1. substitutional Ir replacing one Si atom at a depth of 5.1 Å beneath the Si-terminated C49-TiSi₂(021) surface, axes a < c < b: BEEF-vdW on rescaled rev-vdW-DF2 geometries (remark: the same calculation in rev-vdW-DF2 missed its lab check on pure metals; the real surface would probably be partly covered by its own adatoms) Ir-for-Si substitution energy vs. solid iridium and silicon 0.19 eV
2. single Zn_Si defect 0.4 Å beneath the Si-terminated ZrSi₂(021) surface, axes c < a < b: BEEF-vdW on rescaled rev-vdW-DF2 geometries (remark: the same calculation in rev-vdW-DF2 missed its lab check on pure metals) Zn-for-Si substitution energy vs. solid zinc and silicon 0.34 eV, ΔE_seg (this site minus the equivalent site at 5.3 Å depth) -0.40 eV